{"formula": "LiRuN", "sg": "P63mc", "xc": "SevenNet-0 (machine-learned potential)", "min. optical phonon freq. at Γ (imag. as negative) [cm-1]": 23.15}
{"formula": "orthorhombic Ga3PSb2", "sg": "Imm2, no. 44", "case": "under biaxial strain of -1.2% in the (010) plane", "xc": "r2SCAN", "min. optical phonon freq. at Γ (imag. as negative) [cm-1]": 73.93}
{"formula": "tetragonal Sr2SbTaO6", "sg": "P4/mmm, no. 123", "xc": "SevenNet-0 (machine-learned potential)", "min. optical phonon freq. at Γ (imag. as negative) [cm-1]": -130.8}
{"formula": "monoclinic Ga3In4As3Sb4", "sg": "Cm, no. 8", "xc": "PET-OMat-S (machine-learned potential)", "min. optical phonon freq. at Γ (imag. as negative) [cm-1]": 38.50}
{"formula": "LiInS2", "sg": "Pna21", "xc": "PBE", "min. optical phonon freq. at Γ (imag. as negative) [cm-1]": 55.58}
{"formula": "orthorhombic TaTiSi2", "sg": "Pmm2, no. 25", "xc": "PET-MAD-S 1.6 (machine-learned potential)", "min. optical phonon freq. at Γ (imag. as negative) [cm-1]": 134.1}
{"formula": "monoclinic SnGeSiN4", "sg": "Cm, no. 8", "xc": "PBEsol", "min. optical phonon freq. at Γ (imag. as negative) [cm-1]": 99.86}
{"formula": "WZ indium phosphide", "case": "ε_[0001] = +3%, uniaxial", "xc": "r2SCAN", "min. optical phonon freq. at Γ (imag. as negative) [cm-1]": 56.64}
{"formula": "monoclinic SnMgGe2O7", "sg": "C2, no. 5", "xc": "vdW-DF-C09", "min. optical phonon freq. at Γ (imag. as negative) [cm-1]": -59.56}
{"formula": "rhombohedral lithium hexafluoroaurate (LiAuF6)", "sg": "R-3, no. 148", "case": "under biaxial strain of -0.8% in the (0001) plane", "xc": "PBEsol", "min. optical phonon freq. at Γ (imag. as negative) [cm-1]": 109.1}
{"formula": "tetragonal ordered CdS0.5Se0.5", "sg": "P-4m2, no. 115", "case": "ε_[100] = +1%, uniaxial", "xc": "PBE", "min. optical phonon freq. at Γ (imag. as negative) [cm-1]": 45.56}
{"formula": "tetragonal ScH2F", "sg": "P4/mmm, no. 123", "case": "at the lattice parameters of InH2F", "xc": "PW91", "min. optical phonon freq. at Γ (imag. as negative) [cm-1]": -412.6}
{"formula": "tetragonal Cr2LaKO6", "sg": "P4/mmm, no. 123", "xc": "MACE-MPA-0 (machine-learned potential)", "min. optical phonon freq. at Γ (imag. as negative) [cm-1]": -114.1}
{"formula": "LuGaO3", "sg": "C2/m", "xc": "SevenNet-l3i5 (machine-learned potential)", "min. optical phonon freq. at Γ (imag. as negative) [cm-1]": -57.20}
{"formula": "B20 cobalt monosilicide", "case": "under biaxial strain of +0.8% in the (111) plane", "xc": "PET-OMat-S+D3(BJ) (machine-learned potential)", "min. optical phonon freq. at Γ (imag. as negative) [cm-1]": 193.0}
{"formula": "rhombohedral Ti3MoGe4", "sg": "R3, no. 146", "xc": "MACE-MPA-0 (machine-learned potential)", "min. optical phonon freq. at Γ (imag. as negative) [cm-1]": 83.05}
{"formula": "Si3P4", "sg": "P31c", "xc": "PET-OMat-S (machine-learned potential)", "min. optical phonon freq. at Γ (imag. as negative) [cm-1]": 81.31}
{"formula": "tetragonal strontium magnesium fluoride (SrMgF4)", "sg": "P4/nmm, no. 129", "xc": "PET-MAD-S 1.6 (machine-learned potential)", "min. optical phonon freq. at Γ (imag. as negative) [cm-1]": -128.0}
{"formula": "trigonal ordered In0.5Ga0.5As", "sg": "P3m1, no. 156", "xc": "LDA", "min. optical phonon freq. at Γ (imag. as negative) [cm-1]": 44.60}
{"formula": "orthorhombic ordered Ta0.5Nb0.5Sb", "sg": "Imm2, no. 44", "xc": "PET-MAD-S 1.6+D3(BJ) (machine-learned potential)", "min. optical phonon freq. at Γ (imag. as negative) [cm-1]": 104.2}
{"formula": "hexagonal Pt9Re", "sg": "P-6m2, no. 187", "xc": "PET-OMat-S (machine-learned potential)", "min. optical phonon freq. at Γ (imag. as negative) [cm-1]": 15.73}
{"formula": "trigonal HfSSe", "sg": "P3m1, no. 156", "xc": "PBE+D3(BJ)", "min. optical phonon freq. at Γ (imag. as negative) [cm-1]": 108.2, "ε∞ (isotropic average)": 11.01, "lab value": "HfSSe (CdI2 type, P-3m1): electronic permittivity = 9.8 (in the basal plane, 298 K, infrared reflectance)"}
{"formula": "rhombohedral Al2PBr", "sg": "R3m, no. 160", "case": "at the lattice parameters of Ga2PBr", "xc": "PBE+D3(BJ)", "min. optical phonon freq. at Γ (imag. as negative) [cm-1]": 49.02}
{"formula": "cubic cadmium chloride (CdCl2)", "sg": "Fm-3m, no. 225", "xc": "PBE+D3(BJ)", "min. optical phonon freq. at Γ (imag. as negative) [cm-1]": 91.60, "ε∞ (isotropic average)": 4.364, "directionally averaged long-wavelength refractive index": 2.089, "optical anisotropy Δn (ne − no)": 0.000, "lab value": "CdCl2 (R-3m): refractive index = 1.85 (at 589 nm, middle principal value)"}
{"formula": "wurtzite Si0.5Ge0.5", "sg": "P6_3mc, no. 186", "case": "under biaxial strain of +2.4% in the (10-10) plane", "xc": "r2SCAN", "min. optical phonon freq. at Γ (imag. as negative) [cm-1]": 83.48}
{"formula": "hexagonal ordered Ge1.5Si0.5C", "sg": "P6_3/mmc, no. 194", "xc": "PBEsol", "min. optical phonon freq. at Γ (imag. as negative) [cm-1]": -50.00}
{"formula": "trigonal lithium hexafluorostannate (Li2SnF6)", "sg": "P-31m, no. 162", "xc": "PBE", "min. optical phonon freq. at Γ (imag. as negative) [cm-1]": 164.9, "ε∞ (isotropic average)": 2.247, "directionally averaged long-wavelength refractive index": 1.499, "optical anisotropy Δn (ne − no)": 0.005}
{"formula": "Janus SnSSe", "sg": "P3m1", "xc": "PBE+D3(BJ)", "min. optical phonon freq. at Γ (imag. as negative) [cm-1]": 142.6}
{"formula": "CdCaCl4", "case": "2D sheet, in-plane uniaxial ε = +3%, ⊥ shortest lattice translation, other dimensions kept constant", "xc": "PET-OMat-S (machine-learned potential)", "min. optical phonon freq. at Γ (imag. as negative) [cm-1]": 54.62}
{"formula": "orthorhombic Al5Ta3", "sg": "Pmmm, no. 47", "xc": "PET-MAD-S 1.6 (machine-learned potential)", "min. optical phonon freq. at Γ (imag. as negative) [cm-1]": 106.3}
{"formula": "PtNiSi", "sg": "F-43m", "xc": "PBE", "min. optical phonon freq. at Γ (imag. as negative) [cm-1]": 182.1}
{"formula": "trigonal MoWSTe3", "sg": "P3m1, no. 156", "xc": "rev-vdW-DF2", "min. optical phonon freq. at Γ (imag. as negative) [cm-1]": 26.06}